Calculated properties

formula & space group & system & method & result \\
\hline
ScAsS$_3$ & Pnma & - & r²SCAN+rVV10 & mean on site force constant (Sc) 156 N/m; mean on site force constant (As) 136 N/m; mean on site force constant (S) 120 N/m \\
Bi$_3$SeS$_3$ & P2$_1$/m & - & HSE06+SOC & undoped carriers of each sign (300 K) 1.6e+21 per cm³; undoped carriers of each sign (600 K) 1.6e+21 per cm³; undoped carriers of each sign (900 K) 1.7e+21 per cm³ \\
calcite-type GaBO3 & R-3c & at 300 K & r2SCAN & frequency below which heat is carried (50%) 123 cm-1; frequency below which heat is carried (90%) 285 cm-1 \\
CuSr$_2$O$_2$Br & R$\bar{3}$m & T = 300 K & r2SCAN & lattice thermal conductivity (a) 5.5 W/(m K); lattice thermal conductivity (b) 5.5 W/(m K); lattice thermal conductivity (c) 4.8 W/(m K) \\